- NaSc(SeO3)2 (Pnma, no. 62): HSE06+D3 formation energy per atom -1.82 eV per atom